DFT results

1. Ir3In2Al in P4/mmm: DFT-r2SCAN lowest optical phonon at the zone centre (negative if imaginary) 62.91 cm⁻¹
2. LiNbO3-type zinc metatitanate in R3c, -3% [0001] uniaxial strain: DFT-PBEsol lowest optical phonon at the zone centre (negative if imaginary) 122.4 cm⁻¹, mean electronic relative permittivity 6.293, long-wavelength refractive index (mean over directions) 2.509, birefringence (extraordinary less ordinary index) -0.173
3. MnIn4 in Im-3m: DFT-PBEsol volume 22.8 Å³/atom
4. orthorhombic N2 Ti1 Zr1 in Pmmn: LDA (VWN) density of states within about 0.2 eV of the Fermi level 0.388 states/eV per atom
5. ZrS2 in R-3m, at 1.5 GPa: rev-vdW-DF2 calculated band gap 0.47 eV; vs measured: ZrS2 (P-3m1) at ambient pressure: band gap 1.82 eV
6. monoclinic Cs4 Ge1 S6 Si1 in Cm: DFT (LDA) volume 30.7 Å³/atom
7. cubic strontium difluoride in Fm-3m, [001]–[110] shear strain: +3%: DFT-PBEsol (remark: without LO-TO splitting) top optical phonon 289 cm-1; vs measured: unstrained SrF2 (fluorite, Fm-3m): highest zone-centre phonon 383 cm⁻¹ (300 K)
8. tetragonal B1 C2 Zn2 in I4/mmm: DFT-PBEsol (remark: without LO-TO splitting) top optical phonon 1509 cm-1
9. monoclinic Cr1 Ta10 V1 in C2/m: DFT-r2SCAN mean distance from the Cr site to its 8 nearest neighbours 2.747 Å
10. orthorhombic Pd1 Ru1 Y2 Zn1 in Imm2: HSEsol volume 19.7 Å³/atom
11. PdSbAs in Pmn21, +1.6% biaxial strain in the (001) plane: SevenNet-0 (machine-learned potential) (remark: doubtful: it relaxed to a cell whose proportions differ from the given one's by over 8%) volume 22.2 Å³/atom
12. monoclinic Hf1 Nb2 P6 Sc3 in C2/m: AM05 density of states within about 0.4 eV of the Fermi level 0.404 states/eV per atom